intermetallic Ag2GaAl4 (space group R-3m), substitutional Pb impurity at the Ag site, site fraction 1/8 / r2SCAN / density of states within about 0.4 eV of the Fermi level 0.304 states/eV per atom
Ru5RhPt2 (space group P3m1), (11-20) surface, 6.8 Å film / HSE06 / density of states within about 0.2 eV of the Fermi level 0.807 states/eV per atom
SrH4N2 (space group I41/amd), (001) surface, 5.5 Å film / HSE06 / calculated band gap 3.40 eV
HfZrV4 (space group F-43m) / r2SCAN / density of states within about 0.4 eV of the Fermi level 1.962 states/eV per atom